LaNi2Si(11-20) slab (space group R-3m), 8.0 Å thick by GGA-PBEsol -> mean nearest-neighbour (NN) spacing 2.447 Å, separation of the film's two opposite outermost atomic planes 6.121 Å, min. internuclear distance 2.286 Å